When Nb (110)/TiC (001) (rock salt type) is calculated with r²SCAN+rVV10, the ideal work of separation is 3.83 J/m², the min(W_sep, 2γ_metal) is 3.83 J/m², the contact angle is 57.1 ° and the interfacial separation is 1.52 Å.